Simulation summary

Ba₂H₃NSe₆ (P6̄2m) was studied in GGA-PBEsol, where its ΔEf equals -0.5 eV/atom.